DFT results

crystal; system; functional; remark; result
H-terminated Si(110) (one H per surface Si atom); etch step (*Si)(*SiH)2SiH + HCl(g) → (*Si)(*SiH)2SiCl + H2(g) (HCl replacing H), 1.25 nm² supercell; r2SCAN+rVV10; -; "change in the cell's outward dipole (at the transition state, from the surface before the step) -0.38 e Å; Hirshfeld charge of the reacting Si atom (at the transition state) 0.14 e; Hirshfeld charge of the reacting Cl atom (at the transition state) -0.21 e; change in the cell's outward dipole (after the step, with any gaseous product gone, from the surface before the step) -0.11 e Å"
diffusion of the Si vacancy along the Σ3 (111)[1-10] symmetric tilt grain boundary in fluorite NiSi2; -; r²SCAN; not checked against measurements; segregation energy from the same defect in bulk NiSi2 (negative if bound) 1.07 eV
GaMe3 adsorbed on bare Mo(110); coverage 0.89 per nm², reacted: split into GaCH3 (on Mo) and 2 × CH3 (on Mo), 2 Ga-C bonds opened; rev-vdW-DF2; "the same calculation in r2SCAN+rVV10 missed its lab check; other products may be lower"; reactive adsorption energy from the gas (negative if exothermic) -3.49 eV
hexagonal GaN; B-Mg pair (B_{Ga}–Mg_{Ga}), charge -1, atom: B with 4 N at 1.59 to 1.70 Å, part of the defect; HSE06 ΔSCF on r2SCAN geometries; such values missed their lab check, which had only other elements; core-level B 1s binding-energy shift (relative to B on Ga's site at charge 0) -0.51 eV
the gas-phase dissociation GaCl(OMe) → GaCl + OCH3; -; B2GP-PLYP-D3(BJ)//ωB97X-D3(BJ); not checked against measurements; bond dissociation energy at 0 K 1.53 eV
electron-induced loss of a singly charged fluorine cation from gas-phase GaH2F leaving neutral GaH2 and 2 free electrons; -; B2GP-PLYP-D3(BJ)//ωB97X-D3(BJ); not checked against measurements; thermochemical threshold energy at 0 K 23.07 eV
gaseous MoMe(CO)⁻; quintet, anion of: carbonyl(methyl)molybdenum; B2GP-PLYP-D3(BJ)//ωB97X-D3(BJ); "the singlet is spin-contaminated, so the true gap may differ much; a ground state's spin is unsure"; electronic energy of the singlet relative to the quintet -0.27 eV
Rh(acac)2 adsorbed on Al/Rh-terminated RhAl(110); acac: acetylacetonate; rev-vdW-DF2; -; "net Bader charge on the adsorbate -2.26 e; work function change on adsorption (one adsorbate per 1.77 nm²) -0.94 eV; highest harmonic wavenumber of the adsorbate 3058 cm-1"